Simulation summary

[r²SCAN+D3(BJ)] AsGa3N2 (Cmc2_1, #36), V_As⁰ defect, 36-atom supercell: calculated largest energy gap near the Fermi level = 1.386 eV, calculated gap between the highest occupied and lowest unoccupied levels = 0.000 eV
[GGA-PBE] (0001) Mn3Sn surface (P6_3/mmc, #194), 8.5-Å-thick slab: net magnetic moment μ = 1.68 μ_B/atom